DFT results

MS-B86bl run on tetragonal MoRh4Pt4 (I4/mmm, No. 139), (100) surface plane, 8.2 Å film (remark: doubtful: it includes the strain energy of another functional's geometry) finished: surface energy = 2.60 J/m2
HSE03 run on Y2Pt6P (R-3m), (0001) surface, 5.7 Å film (remark: doubtful: it includes the strain energy of another functional's geometry) finished: surface energy = 1.02 J/m2